At the PBEsol+DMFT level, a two-dimensional crystal of FeCoTe₄ [P2/m] (2 ML) shows a calculated VBM–CBM gap of 0.00 eV.
At the r²SCAN level, Pd3Se2 [R3] shows an electronic DOS in a window of about ±0.4 eV centered on the Fermi energy of 0.379 states/eV per atom.
According to r²SCAN, CoPtAl2 [P4/mmm] has a calculated density of 9.908 g/cm3, a mean nearest-neighbour distance of 2.577 angstrom, an average distance d_avg from Co to the 8 nearest atoms of 2.577 angstrom and an average distance d_avg from Pt to the 8 nearest atoms of 2.577 angstrom.
At the HSE06+D3(BJ) level, a two-dimensional crystal of Pd₅BiSe₂ [I4/mmm] (1-layer) shows a calculated VBM–CBM gap of 0.00 eV.
According to rev-vdW-DF2, a neutral vacant lanthanum site in La₂Rh₃PtP₄ [C222] (simulation box of 30 atoms) has an electronic DOS in a window of about ±0.4 eV centered on the Fermi energy of 0.539 states/eV per atom.
At the PET-OMat-S (machine-learned potential) level, the (010) surface plane of TiMo [Pmmn] (7.9 Å slab) shows a surface energy of 2.31 J/m2.
At the r2SCAN+D3(BJ)-ATM+SOC level, aluminum replacing arsenic in Ta₄C₂SbAs [P6̄m2] (1 in every 4 substituted) shows an energy of substitution of 1.60 eV.
According to TM, rock-salt cadmium telluride has an electronic DOS in a window of about ±0.4 eV centered on the Fermi energy of 0.460 states/eV per atom.
According to TASK, arsenic replacing silicon in β-NaFeO2-type magnesium silicon nitride (1 in every 8 substituted) has a net spin magnetisation per cell of 0.998 μ_B and a maximum local spin moment of 0.286 μ_B.
At the PBE0 level, aluminum replacing lead in CsPbInCl₆ [P312] (1 in every 6 substituted) shows a calculated maximum gap around the Fermi energy of 3.419 eV, a net spin magnetisation per cell of 1 μ_B and a maximum local spin moment of 0.148 μ_B.
At the HSE level, the (110) surface plane of VFeGa [I4mm] (14.1 Å slab) shows an electronic DOS in a window of about ±0.2 eV centered on the Fermi energy of 0.510 states/eV per atom.
According to r2SCAN+D3(BJ)-ATM, potassium replacing lanthanum in Ba₂LaTaO₆ [R3̄] (1 in every 4 substituted) (remark: doubtful: it includes the strain energy of another functional's geometry) has an energy of substitution of 9.28 eV.
According to HSE, Sb₄SiSe₇S [R3m] has a ΔHf of -0.30 eV atom⁻¹.
At the r²SCAN level, germanium replacing antimony (6-fold site) in CaV₃Sb₄ [Fmmm] (1 in every 16 substituted) shows an electronic DOS in a window of about ±0.4 eV centered on the Fermi energy of 0.688 states/eV per atom.
At the r2SCAN+D3(BJ)-ATM+SOC level, neutral hydrogen in an interstitial position in ordered TiNb₄Ge₁.₅Si₁.₅ [P1] (simulation box of 32 atoms) shows an electronic DOS in a window of about ±0.4 eV centered on the Fermi energy of 0.582 states/eV per atom.
According to r2SCAN+rVV10, the (112̄0) surface plane of BeCdSSe [P3m1] (5.7 Å slab) has an electron affinity (EA) of 3.49 eV.
At the HSE level, neutral carbon in an interstitial position in Rh₂PdSi₂ [P4/mbm] (relative to the pure elements, supercell of 30 atoms) (remark: doubtful: it includes the strain energy of another functional's geometry) shows an E_form of 3.48 eV.
According to HSE, a neutral S interstitial in Mg2OS [Pmmn] (32-atom cell) has a calculated maximum gap around the Fermi energy of 4.093 eV and a calculated E_LUMO − E_HOMO of 4.093 eV.
At the r²SCAN level, a neutral vacant potassium site in K₂TeBr₄I₂ [I4/m] (simulation box of 36 atoms) (remark: doubtful: the moment doesn't fit the electron count, so bands are partly filled on this k-mesh) shows a calculated maximum gap around the Fermi energy of 1.944 eV and a calculated E_LUMO − E_HOMO of 0.000 eV.
According to r²SCAN, ordered Cd₀.₇₅Hg₀.₂₅Se₀.₅Te₀.₅ [Amm2] has a ΔHf of -0.54 eV atom⁻¹.
According to HSE, a neutral silicon antisite on the nickel site (4-fold site) in LaNi₂Si₂ [P4/nmm] (simulation box of 30 atoms) has an electronic DOS in a window of about ±0.4 eV centered on the Fermi energy of 0.375 states/eV per atom.
At the WC level, the (001) surface plane of WPt₂ [Cmcm] (6.8 Å slab) (remark: doubtful: it includes the strain energy of another functional's geometry) shows a surface energy of 2.40 J/m2.
According to GGA-PBEsol, a neutral vacant phosphorus site (site 3 of 4) in InAl₂P₃ [R3] (relative to the pure elements, supercell of 48 atoms) has an E_form of 3.70 eV.
Experiment gives undoped LiNbO3 (R3c) an optical gap of 3.8 eV (single crystal, approximate, absorption edge at 330 nm). According to HSE, selenium replacing niobium in ilmenite lithium niobate (1 in every 8 substituted) has a calculated maximum gap around the Fermi energy of 2.519 eV, a calculated E_LUMO − E_HOMO of 1.499 eV, a net spin magnetisation per cell of 1 μ_B and a maximum local spin moment of 0.160 μ_B.